Simulation summary

We ran PBEsol on a Mo_i center in zinc blende GaAs (space group F-43m) (electrically neutral) (remark: from a small supercell, whose images affect the defect strongly; the force constants are rough) and found that its stretching force constant between molybdenum and each of its 4 nearest gallium atoms is 4.7 eV/Å² and its stretching force constant between molybdenum and each of its 6 nearest arsenic atoms is 2.4 eV/Å².